First-principles data

Compound & Space group & Case & Method & Result & experiment \\
\hline
BiAgO$_2$ & C2/m & - & r2SCAN & ρ 7.845 g/cm^3; average nearest-neighbor distance 2.077 Å; lattice parameter a 12.49 Å; unit-cell edge length b 3.522 Å; cell parameter along the c axis 6.771 Å; ∠(a, c) of the conventional cell 97.27 ° & - \\
ZnAu$_2$Zr & P4/mmm & - & PBEsol & ρ 13.35 g/cm^3; average nearest-neighbor distance 2.771 Å; lattice parameter a 3.106 Å; cell parameter along the c axis 7.099 Å; mean distance between the zirconium site and the 14 closest atoms 3.075 Å & - \\
PbBe7S5Se3 & P3m1 & - & r2SCAN & ρ 4.019 g/cm^3; average nearest-neighbor distance 2.185 Å; lattice parameter a 3.575 Å; cell parameter along the c axis 24.92 Å; mean distance between the lead site and the 4 closest atoms 2.782 Å & - \\
Zn$_3$La$_3$SiGe$_2$ & R32 & - & r2SCAN & ρ 6.302 g/cm^3; average nearest-neighbor distance 2.718 Å; lattice parameter a 7.358 Å; cell parameter along the c axis 13.26 Å; mean interatomic distance between silicon and its 3 nearest neighbouring atoms 2.415 Å; mean interatomic distance between germanium and its 3 nearest neighbouring atoms 2.472 Å & - \\
BiSbSSe$_2$ & Cm & - & r²SCAN+D3(BJ) & ρ 6.339 g/cm^3; average nearest-neighbor distance 2.750 Å; lattice parameter a 19.34 Å; unit-cell edge length b 4.027 Å; cell parameter along the c axis 7.052 Å; ∠(a, c) of the conventional cell 96.66 ° & - \\
ReMnNb$_{10}$ & I4/mmm & - & r2SCAN & ρ 9.478 g/cm^3; average nearest-neighbor distance 2.785 Å; lattice parameter a 4.553 Å; cell parameter along the c axis 19.78 Å; mean interatomic distance between manganese and its 8 nearest neighbouring atoms 2.746 Å; mean interatomic distance between rhenium and its 8 nearest neighbouring atoms 2.746 Å & - \\
CuAgFrPo$_2$ & I-4m2 & - & r2SCAN & ρ 7.961 g/cm^3; average nearest-neighbor distance 3.069 Å; lattice parameter a 4.454 Å; cell parameter along the c axis 17.08 Å; mean distance between the silver site and the 8 closest atoms 2.988 Å & - \\
Sc$_2$SeI$_4$ & I4/mmm & - & r2SCAN & ρ 5.271 g/cm^3; average nearest-neighbor distance 3.079 Å; lattice parameter a 7.701 Å; cell parameter along the c axis 7.186 Å; mean distance between the scandium site and the 8 closest atoms 3.274 Å & - \\
MgZnGe2As4 & I-4 & - & r2SCAN & ρ 4.700 g/cm^3; average nearest-neighbor distance 2.461 Å; lattice parameter a 5.800 Å; cell parameter along the c axis 11.23 Å; mean distance between the germanium site and the 4 closest atoms 2.443 Å & - \\
Al$_4$CoRh$_2$ & R-3m & - & r2SCAN & ρ 6.277 g/cm^3; average nearest-neighbor distance 2.499 Å; lattice parameter a 4.139 Å; cell parameter along the c axis 19.93 Å; mean distance between the rhodium site and the 11 closest atoms 2.617 Å & - \\
LiH4WNS4 & I-4 & - & r²SCAN+D3(BJ) & ρ 3.036 g/cm^3; average nearest-neighbor distance 1.686 Å; lattice parameter a 7.899 Å; cell parameter along the c axis 5.909 Å; mean distance between the lithium site and the 4 closest atoms 2.443 Å & - \\
BiLu$_3$O$_3$ & C2/m & - & r2SCAN & ρ 10.52 g/cm^3; average nearest-neighbor distance 2.313 Å; lattice parameter a 12.82 Å; unit-cell edge length b 3.800 Å; cell parameter along the c axis 11.51 Å; ∠(a, c) of the conventional cell 118.3 ° & - \\
Sc$_2$CsRbSe$_4$ & P-6m2 & - & r2SCAN & ρ 4.565 g/cm^3; average nearest-neighbor distance 2.930 Å; lattice parameter a 4.029 Å; cell parameter along the c axis 16.15 Å; mean distance between the selenium site and the 3 closest atoms 2.751 Å & - \\
LiNa$_3$Cs$_2$P$_2$ & Pm & - & HSE06 & ρ 2.761 g/cm^3; average nearest-neighbor distance 2.995 Å; lattice parameter a 6.997 Å; unit-cell edge length b 4.858 Å; cell parameter along the c axis 7.141 Å; ∠(a, c) of the conventional cell 90.63 ° & - \\
B1 niobium(IV) carbide & - & +1% biaxial strain in the (110) plane & r2SCAN & ρ 7.637 g/cm^3; average nearest-neighbor distance 2.245 Å; min. C–1NN distance 2.245 Å; longest C bond length in the first coordination shell 2.263 Å; out-of-plane strain ε$_⊥$ for the (110) orientation -0.634 % & unstrained NbC (Fm-3m): density 7.8 g/cm³ (298 K) \\
Y$_3$ZnN & Pmmm & - & r2SCAN & ρ 5.297 g/cm^3; average nearest-neighbor distance 2.570 Å; lattice parameter a 3.485 Å; unit-cell edge length b 4.683 Å; cell parameter along the c axis 6.649 Å; mean distance between the zinc site and the 12 closest atoms 3.368 Å & - \\